Computed values

Calculations on an Ir dopant on a Sb site (5-fold site) in monoclinic Sb2AsS2 (C2/m) (1 of 12 replaced) with rev-vdW-DF2 (remark: doubtful: it includes the strain energy of another functional's geometry) yield a ΔE_sub of 0.89 eV. With DFT-HSE06, we obtain for Br substituting for Cl (site 1 of 2) in Cs4AuHCl2 (P2/m) (1 in 8) a ΔE_sub of 0.22 eV. Calculations on a Ge dopant on a N site in hexagonal Zr2N2Se (P6_3/mmc) (1 of 16 replaced) with r2SCAN+D3(BJ)-ATM yield a ΔE_sub of 6.76 eV. With DFT-r2SCAN, we obtain for a Ni dopant on a Ge site in D03 Fe3Ge (1 of 8 replaced) a ΔE_sub of 0.09 eV.